SevenNet-0 (machine-learned potential) gives ordered Si₀.₅Ge₀.₅ [P1, triclinic] (at 2.5 GPa) (remark: doubtful) a volume of 20 Å³ per atom.